Simulation summary

When a Coᵢ center in α-aluminum(III) oxide (R3̄c) (charge 0, spin 1/2, about C1 symmetry, nucleus: Al with 5 O at 1.83 to 1.99 Å, 2.38 Å from the atom with the most spin) is calculated with DD-PBE0 on HSE06 geometries (remark: this charge is never the stable one; the isotropic part lacks core polarization), the isotropic ²⁷Al HFCC is -34.6 MHz and the ²⁷Al anisotropic hyperfine constant b (A∥ = a + 2b) is -0.66 MHz.

When the Hf_{Al}–O_{N} complex in AlN (aluminium nitride) (charge -1, spin 1/2, about Cs symmetry, nucleus: Al with 4 N at 1.88 to 1.89 Å, 5.32 Å from the atom with the most spin, mean of 2 alike) is calculated with HSE (remark: the isotropic part lacks core polarization), the isotropic ²⁷Al HFCC is 19.2 MHz and the ²⁷Al anisotropic hyperfine constant b (A∥ = a + 2b) is 1.25 MHz.